At the MACE-MPA-0 (machine-learned potential) level, CdMnGeO4 (space group Imma) shows an average volume per atom of 13 A^3/atom.